DFT results

crystal, symmetry, theory, asymptotic Curie temperature [K]
F₇MoRb₂, Pmn2₁, r2SCAN+U, -0.15
BrCl₇V₃, Cm, r2SCAN+U+rVV10, 127